Computed values

| formula | system | functional | remark | isotropic hyperfine constant a$_{iso}$ of vanadium-51 [MHz] | vanadium-51 axial hyperfine parameter b (with A∥ = a + 2b) [MHz] |
|---|---|---|---|---|---|
| 4H-silicon carbide | Cl-on-C substitution neighboring a vanadium-on-Si substitution, 4H polytype, charge -1, spin 3/2, on the hexagonal site of C and the hexagonal site of Si, about Cs symmetry, nucleus: V with 3 C at 1.99 to 2.00 Å and 1 Cl at 2.34 Å, part of the defect and with the most spin | r²SCAN on HSE06 geometries | transition-metal guests' couplings missed their lab check; the orbital term is left out, and may be large | 89.3 | 38.3 |